Simulation summary

Q: What does r2SCAN meta-GGA give for Mn2Fe5Al (I4/mmm)?
A: The hyperbolic spectral bandwidth Δ(ħω) is 0.00 eV.

Task: estimate the r2SCAN meta-GGA result for MgRh4Zn2Al (P4/mmm).
Answer: hyperbolic spectral bandwidth Δ(ħω) 0.00 eV

Task: estimate the r2SCAN meta-GGA result for CuAgAl (I4mm, tetragonal).
Answer: hyperbolic spectral bandwidth Δ(ħω) 0.00 eV

Task: estimate the r2SCAN meta-GGA result for Ni3Te2 (P21/m, monoclinic).
Answer: hyperbolic spectral bandwidth Δ(ħω) 0.00 eV